At the DD-PBE0 on HSE06 geometries level, B_N in c-boron nitride (charge +3, spin 1/2, about C1 symmetry, nucleus: B with 4 N at 1.53 to 1.61 Å, 2.32 Å from the atom with the most spin) (remark: this charge is never the stable one) shows a ¹¹B Fermi contact term A_iso of 13.9 MHz, a ¹¹B anisotropic hyperfine constant b (A∥ = a + 2b) of 1.47 MHz, a ¹¹B quadrupolar coupling constant CQ of 1.17 MHz and a site spin magnetisation (Voronoi-cell integration) of 0.011 electrons.